Computed values

tin monoxide (001) on top of magnesium dititanate (001) / r²SCAN+rVV10 with HSE06 band edges / valence band offset of SnO with respect to MgTi₂O₅: 2.09 eV / conduction band offset of SnO with respect to MgTi₂O₅: -2.12 eV
Pnma CaZrO3(001) on Cmcm Sr2Ta2O7(010) / r²SCAN+rVV10 with HSE06 band edges / valence band offset of CaZrO₃ with respect to Sr₂Ta₂O₇: 0.458 eV / conduction band offset of CaZrO₃ with respect to Sr₂Ta₂O₇: 1.73 eV
Ag₂BaGeS₄ (001) on top of strontium peroxide (001) / r²SCAN+rVV10 with HSE06 band edges / valence band offset of Ag₂BaGeS₄ with respect to SrO₂: 1.47 eV / conduction band offset of Ag₂BaGeS₄ with respect to SrO₂: -1.61 eV
strontium orthotitanate (001) on top of cubic cadmium sulfide (100) / r²SCAN+rVV10 with HSE06 band edges / valence band offset of Sr₂TiO₄ with respect to CdS: -0.582 eV / conduction band offset of Sr₂TiO₄ with respect to CdS: 0.842 eV
R-3m NaLuS2(10-14) on Pm-3m SrTiO3(110), fit 2 / r²SCAN+rVV10 with HSE06 band edges / valence band offset of NaLuS₂ with respect to SrTiO₃: 1.96 eV / conduction band offset of NaLuS₂ with respect to SrTiO₃: 1.87 eV
scandium(III) telluride (001) on top of Sr₂SnS₄ (010) / r²SCAN+rVV10 with HSE06 band edges / valence band offset of Sc₂Te₃ with respect to Sr₂SnS₄: 1.63 eV / conduction band offset of Sc₂Te₃ with respect to Sr₂SnS₄: -1.63 eV
CdZnTe₂ (100) [zincblende (110)] on top of copper gallium diselenide (110) / r²SCAN+rVV10 with HSE06 band edges / valence band offset of CdZnTe₂ with respect to CuGaSe₂: -0.0905 eV / conduction band offset of CdZnTe₂ with respect to CuGaSe₂: 0.0749 eV
NiSi₃P₄ (102) on top of t-ZrO₂ (001), fit 3 / r²SCAN+rVV10 with HSE06 band edges / valence band offset of NiSi₃P₄ with respect to ZrO₂: 3.88 eV / conduction band offset of NiSi₃P₄ with respect to ZrO₂: -0.904 eV
InGaO₃ (112̄0) on top of silver gallium sulfide (101) / r²SCAN+rVV10 with HSE06 band edges / valence band offset of InGaO₃ with respect to AgGaS₂: -1.99 eV / conduction band offset of InGaO₃ with respect to AgGaS₂: -0.962 eV
potassium chloride (100) on top of cesium hydride (100) / r²SCAN+rVV10 with HSE06 band edges / valence band offset of KCl with respect to CsH: -2.34 eV / conduction band offset of KCl with respect to CsH: 1.03 eV
tellurium (101̄0) on top of Al₅C₃N (0001) / r²SCAN+rVV10 with HSE06 band edges / valence band offset of Te with respect to Al₅C₃N: 0.353 eV / conduction band offset of Te with respect to Al₅C₃N: -1.54 eV
indium phosphide (111)B on top of bismuth trifluoride (100) / r²SCAN+rVV10 with HSE06 band edges / valence band offset of InP with respect to BiF₃: 3.92 eV
cadmium telluride (111)B on top of barium tritelluride (101), fit 3 / r²SCAN+rVV10 with HSE06 band edges / valence band offset of CdTe with respect to BaTe₃: 0.443 eV / conduction band offset of CdTe with respect to BaTe₃: 0.352 eV
Bi₂GeTe₄ (0001) on top of tungsten trioxide (001) / r²SCAN+rVV10 with HSE06 band edges / valence band offset of Bi₂GeTe₄ with respect to WO₃: 2.01 eV / conduction band offset of Bi₂GeTe₄ with respect to WO₃: 0.693 eV
sodium bromide (110) on top of LiAlGe (110) / r²SCAN+rVV10 with HSE06 band edges / valence band offset of NaBr with respect to LiAlGe: -4.11 eV / conduction band offset of NaBr with respect to LiAlGe: 0.905 eV
beryllium silicon nitride (010) on top of boron arsenide (110) / r²SCAN+rVV10 with HSE06 band edges / valence band offset of BeSiN₂ with respect to BAs: -2.93 eV / conduction band offset of BeSiN₂ with respect to BAs: 1.82 eV
P21/m HfS3(001) on Fm-3m MgS(100), fit 2 / r²SCAN+rVV10 with HSE06 band edges / valence band offset of HfS₃ with respect to MgS: -1.11 eV / conduction band offset of HfS₃ with respect to MgS: -3.01 eV
Pmc21 AlInN2(010) [wurtzite (10-10)] on I4/mmm Sr2ZnN2(110) / r²SCAN+rVV10 with HSE06 band edges / valence band offset of AlInN₂ with respect to Sr₂ZnN₂: -0.0386 eV / conduction band offset of AlInN₂ with respect to Sr₂ZnN₂: 0.856 eV
R-3m NaHoS2(0001) on R-3 CrGeTe3(0001) / r²SCAN+rVV10 with HSE06 band edges (remark: 4f levels left out) / valence band offset of NaHoS₂ with respect to CrGeTe₃: 0.189 eV / conduction band offset of NaHoS₂ with respect to CrGeTe₃: 2.64 eV
P63mc ZnS(10-10) [4H polytype] on P-3m1 ZrS2(0001) / r²SCAN+rVV10 with HSE06 band edges / valence band offset of ZnS with respect to ZrS₂: 0.489 eV / conduction band offset of ZnS with respect to ZrS₂: 2.26 eV
copper gallium oxide (112̄0) on top of molybdenum diselenide (0001) / r²SCAN+rVV10 with HSE06 band edges / valence band offset of CuGaO₂ with respect to MoSe₂: 0.0322 eV / conduction band offset of CuGaO₂ with respect to MoSe₂: 1.07 eV
magnesium germanium arsenide (110) on top of tetragonal germanium dioxide (100) / r²SCAN+rVV10 with HSE06 band edges / valence band offset of MgGeAs₂ with respect to GeO₂: 2.74 eV / conduction band offset of MgGeAs₂ with respect to GeO₂: 0.500 eV
indium(I) bromide (010) on top of calcium sulfide (100) / r²SCAN+rVV10 with HSE06 band edges / valence band offset of InBr with respect to CaS: 1.15 eV / conduction band offset of InBr with respect to CaS: -0.936 eV
sodium octafluoroprotactinate(V) (110) on top of Cu₂SiS₃ (010) / r²SCAN+rVV10 with HSE06 band edges / valence band offset of Na₃PaF₈ with respect to Cu₂SiS₃: -4.58 eV / conduction band offset of Na₃PaF₈ with respect to Cu₂SiS₃: -0.781 eV